PBEsol run on α-cristobalite SiO2(101) with 4.9 single silanols per nm², band of the O-H stretch of weakly hydrogen-bonded OH bonded to Hf and Si (one mode per cell) at the reacting site after the step O-HfCl3* + iPrOH → O-HfCl2(OiPr)* + HCl (earlier: HfCl4 binds at O-H and loses Cl as HCl), 1.6 nm² cell (remark: such values missed their lab check in r2SCAN+rVV10; another conformer than in r2SCAN+rVV10; the product may have lower forms) finished: harmonic wavenumber = 3306 cm-1
r²SCAN+rVV10 run on (2×1) Si(001) with H termination everywhere else, band of the rock of GeH3 bonded to Sn (2 modes per cell) at the reacting site after the step Ge2H6(g) → GeH3* + GeH3* (at the two atoms of one dimer (bare Si and bare Sn)), 2.4 nm² cell (remark: the product may have lower forms) finished: harmonic wavenumber (intensity-weighted mean) = 430 cm-1, harmonic wavenumber with D in place of H = 312 cm-1
rev-vdW-DF2 run on a-InGaZnO4 terminated by OH at an areal density of 6.9 nm⁻², band of the antisymmetric C-H stretch of CH3 bonded to C (4 modes per cell) at the reacting site before the step O-SiH2(NEt2)* + H2O → O-SiH2(OH)* + HNEt2 (earlier: SiH2(NEt2)2 binds at O-H and loses NEt2 as HNEt2), 1.2 nm² cell (remark: such values missed their lab check in r2SCAN+rVV10; one small patch, and a learned potential made the glass) finished: harmonic wavenumber (intensity-weighted mean) = 3009 cm-1
r²SCAN+rVV10 run on β-Si3N4(0001) with 6.0 NH2/nm² and 6.0 NH/nm², band of the symmetric C-H stretch of CH2 bonded to two C (one mode per cell) at the reacting site after the step N-H* + Si(nPr)(OMe)3 → N-Si(nPr)(OMe)2* + MeOH, 1.5 nm² cell (remark: such values missed their lab check in r2SCAN+rVV10; the product may have lower forms) finished: harmonic wavenumber = 3011 cm-1, anharmonic wavenumber (Morse estimate) = 2879 cm-1, harmonic wavenumber with D in place of H = 2190 cm-1
PBEsol run on 2H-WSe2 (P63/mmc), P on Se's site, 2H polytype, at the measured lattice, charge -1, C3v symmetry, local vibrational mode: the highest of 2 finished: harmonic wavenumber = 373 cm-1
r²SCAN+rVV10 run on hydroxylated (001) surface of monoclinic HfO2 with 7.6 bridging OH groups per nm², gain peak (mostly the O-H stretch of hydrogen-bonded OH bonded to two Hf; the higher in wavenumber of 2 such) in the infrared difference spectrum (after less before, reacting groups only, field normal to the surface, 20 cm-1 line width) of the step O-H* + O-HfCl3* → (O)2HfCl2* + HCl (earlier: HfCl4 binds at O-H and loses Cl as HCl; one surface proton had also moved), 1.1 nm² cell (remark: such values missed their lab check in r2SCAN+rVV10; the product may have lower forms) finished: harmonic wavenumber = 3356 cm-1
rev-vdW-DF2 run on hydroxylated α-Al2O3(0001) surface with 15.3 bridging OH groups per nm², band of the O-H stretch of weakly hydrogen-bonded OH bonded to two Al (the higher in wavenumber of 2 such; one mode per cell) at the reacting site before the step O-SiMe3* + AlMe3 → O-AlMe2* + SiMe4 (earlier: SiMe3(NMe2) binds at O-H and loses NMe2 as HNMe2), 1.4 nm² cell (remark: such values missed their lab check in r2SCAN+rVV10) finished: harmonic wavenumber = 3753 cm-1
r²SCAN+rVV10 run on bare Ru(0001) surface, band of the antisymmetric C-H stretch of CH3 bonded to Al (2 modes per cell) at the reacting site before the step AlMe2* → AlMe* + Me* (earlier: AlMe3 monomer dissociates at its bond to Me), 1.0 nm² cell (remark: such values missed their lab check in r2SCAN+rVV10; one Me had left the Al atom beforehand, which the equation doesn't show; other bonds also changed, which the equation doesn't show) finished: harmonic wavenumber (intensity-weighted mean) = 3091 cm-1, anharmonic wavenumber (Morse estimate) = 2963 cm-1, harmonic wavenumber with D in place of H = 2286 cm-1